Simulation summary

compound, system, method, remark, "mean ICOHP per Cl–Y bond, added Cl with 3 Y neighbours [eV]", ICOBI-derived mean bond order of Cl–Y bonds formed by added Cl having 3 Y in the first coordination shell
"Y2O3(111) (bixbyite phase, hydroxylated, 3.1 μ-OH/nm²) + 1.0 adsorbed HCl/nm²", in-plane supercell area: 1.94 nm2, r2SCAN+rVV10, "a rebuilt layer, which a real surface needn't reach; from a provisional projection", -1.96, 0.28